Crystal	Symmetry	Case	Theory	Remark	Result
bixbyite Y2O3	-	defect pair of Si on the Y site and the O vacancy, charge -3, on the Y site with 6 O at 2.25 to 2.33 Å	DFT-r2SCAN	such values missed their lab check	defect-induced change in the 1s binding energy of one oxygen atom 3.8 Å from the center of the defect (initial-state model, relative to the perfect crystal) -1.34 eV; initial-state contribution to the O 1s XPS binding-energy shift from the pristine crystal, averaged over 2 atoms 3.9 Å from the defect centre -0.89 eV
monoclinic HfO2	-	defect pair of C on the O site and Nb on the Hf site, charge -1, on the O site with 4 Hf at 2.14 to 2.25 Å	DFT-r2SCAN	such values missed their lab check	initial-state O 1s core-level binding energy shift relative to the pristine crystal, averaged over 2 atoms at 2.3 Å from the defect center (lower value of 2 inequivalent site types at that distance) -0.21 eV; initial-state O 1s core-level binding energy shift relative to the pristine crystal for an atom 2.3 Å from the defect center (higher value of 2 inequivalent site types at that distance) -0.03 eV; defect-induced change in the 1s binding energy of one oxygen atom 2.6 Å from the center of the defect (initial-state model, relative to the perfect crystal) -0.01 eV; defect-induced change in the 1s binding energy of one oxygen atom 2.8 Å from the center of the defect (initial-state model, relative to the perfect crystal) -0.13 eV; initial-state O 1s ΔBE referenced to the defect-free host (1 atom, distance to defect center 3.2 Å, algebraic minimum over 2 nonequivalent sites at that distance) -0.31 eV; initial-state O 1s core-level binding energy shift relative to the pristine crystal for an atom 3.2 Å from the defect center (higher value of 2 inequivalent site types at that distance) -0.20 eV
bixbyite In2O3	Ia-3	Ga on In's site next to Hf on In's site, charge +1, on the In site with 6 O at 2.18 Å and the In site with 6 O at 2.13 to 2.23 Å	DFT-r2SCAN	such values missed their lab check	initial-state O 1s core-level binding energy shift relative to the pristine crystal for an atom 3.9 Å from the defect center (higher value of 2 inequivalent site types at that distance) 0.36 eV
hexagonal La2O3	-	defect pair of Al on the La site and Hf on the La site, charge -1	DFT-r2SCAN	such values missed their lab check	initial-state contribution to the O 1s XPS binding-energy shift from the pristine crystal, averaged over 2 atoms 4.1 Å from the defect centre -0.41 eV; defect-induced change in the 1s binding energy of one oxygen atom 5.3 Å from the center of the defect (initial-state model, relative to the perfect crystal) -0.30 eV
HfSiO4	I41/amd	P on Si's site next to interstitial H, charge -2	DFT-r2SCAN	such values missed their lab check	defect-induced change in the 1s binding energy of one oxygen atom 3.2 Å from the center of the defect (initial-state model, relative to the perfect crystal) -0.81 eV; defect-induced change in the 1s binding energy of one oxygen atom 3.4 Å from the center of the defect (initial-state model, relative to the perfect crystal) -2.28 eV; defect-induced change in the 1s binding energy of one oxygen atom 3.6 Å from the center of the defect (initial-state model, relative to the perfect crystal) -1.17 eV; defect-induced change in the 1s binding energy of one oxygen atom 4.1 Å from the center of the defect (initial-state model, relative to the perfect crystal) -0.68 eV; defect-induced change in the 1s binding energy of one oxygen atom 4.3 Å from the center of the defect (initial-state model, relative to the perfect crystal) -0.61 eV
monoclinic ZrO2	P21/c	Sc on Zr's site next to Si on Zr's site, charge -1	DFT-r2SCAN	such values missed their lab check	initial-state O 1s core-level binding energy shift relative to the pristine crystal for an atom 2.9 Å from the defect center (higher value of 2 inequivalent site types at that distance) 0.25 eV; defect-induced change in the 1s binding energy of one oxygen atom 3.0 Å from the center of the defect (initial-state model, relative to the perfect crystal) -0.33 eV; defect-induced change in the 1s binding energy of one oxygen atom 3.2 Å from the center of the defect (initial-state model, relative to the perfect crystal) -0.59 eV; defect-induced change in the 1s binding energy of one oxygen atom 3.6 Å from the center of the defect (initial-state model, relative to the perfect crystal) -0.29 eV; defect-induced change in the 1s binding energy of one oxygen atom 4.0 Å from the center of the defect (initial-state model, relative to the perfect crystal) -0.75 eV; defect-induced change in the 1s binding energy of one oxygen atom 4.4 Å from the center of the defect (initial-state model, relative to the perfect crystal) -0.70 eV
B1 MgO	-	defect pair of B on the Mg site and N on the O site, charge -2	DFT-r2SCAN	such values missed their lab check	initial-state contribution to the O 1s XPS binding-energy shift from the pristine crystal, averaged over 4 atoms 2.8 Å from the defect centre -1.69 eV; initial-state contribution to the O 1s XPS binding-energy shift from the pristine crystal, averaged over 4 atoms 3.5 Å from the defect centre -0.62 eV; defect-induced change in the 1s binding energy of one oxygen atom 3.8 Å from the center of the defect (initial-state model, relative to the perfect crystal) -1.69 eV
bixbyite Sc2O3	-	defect pair of the Sc vacancy and a H interstitial defect, charge 0, on the Sc site with 6 O at 2.08 to 2.16 Å	DFT-r2SCAN	such values missed their lab check	defect-induced change in the 1s binding energy of one oxygen atom 1.5 Å from the center of the defect (initial-state model, relative to the perfect crystal) 0.75 eV; defect-induced change in the 1s binding energy of one oxygen atom 1.9 Å from the center of the defect (initial-state model, relative to the perfect crystal) -0.42 eV; initial-state O 1s core-level binding energy shift relative to the pristine crystal, averaged over 2 atoms at 2.6 Å from the defect center (lower value of 2 inequivalent site types at that distance) -0.66 eV; initial-state O 1s core-level binding energy shift relative to the pristine crystal for an atom 2.6 Å from the defect center (higher value of 2 inequivalent site types at that distance) -0.56 eV; defect-induced change in the 1s binding energy of one oxygen atom 3.4 Å from the center of the defect (initial-state model, relative to the perfect crystal) 2.77 eV; initial-state O 1s ΔBE referenced to the defect-free host (1 atom, distance to defect center 3.7 Å, algebraic minimum over 2 nonequivalent sites at that distance) -0.04 eV